Calculated properties

formula	space group	system	functional	result	experiment
CsNa2FeO3	Cmcm	-	r2SCAN+U, by a search for non-collinear orders	net moment μ_net with unconstrained spin directions 0.00 μB per formula unit	-
Ti3Se4(10-10) surface	P63/m	-	DFT-r2SCAN	specific surface energy 0.62 J/m2	-
BaYAgTe3	Cmcm	-	HSE06+D3	calculated Eg^dir 1.59 eV; calculated band-gap energy (incl. SOC) 0.94 eV; theoretical density 6.56 g/cm3; energy relative to competing phases -44 meV/atom	-
La5AgS8	I-4	-	DFT-r2SCAN	shear modulus of elasticity 29 GPa; modulus of elasticity in tension 75.4 GPa	-
CaZr2Ir2	I4/mmm	-	DFT-r2SCAN	shear modulus of elasticity 34 GPa; modulus of elasticity in tension 92 GPa	-
Li7W5O16	P1	-	r2SCAN+U	maximum on-site magnetic moment 0.61 μ_B; net magnetization 0.00 T; energetic preference for ferromagnetism over the lowest-lying alternative ordering -15 meV per magnetic atom	-
VO2(B)	C2/m	element: V	PBEsol+U+V	average linear-response Hubbard U 6.77 eV; metal–ligand Hubbard ⟨V⟩ (LR) 1.40 eV; d-orbital contribution to the valence band maximum from PBEsol+U+V 43 %	-
rock-salt HfC	Fm-3m	-	the RPA on formation and cohesion (on r2SCAN's orbitals)	RPA cohesive energy 7.77 eV/atom; E_f (RPA) -1.04 eV/atom	cohesive energy = 8.05 eV per atom (cubic, atomization energy from thermochemical data at 298 K), formation enthalpy = -208 kJ/mol (NaCl-type)
CaPo	Fm-3m	-	DFT-HSE06	calculated band gap Eg 2.12 eV	-
Na2Mn2S3	C2/c	-	DFT-r2SCAN	volume per atom 21.1 Å³/atom	-
AsCl3	P212121	-	HSE06+D3	calculated Eg^dir 5.36 eV; theoretical density 2.69 g/cm3; energy relative to competing phases -295 meV/atom	-
Ti2Pd2Cu(001) surface	Cmcm	-	DFT-r2SCAN	specific surface energy 1.66 J/m2	-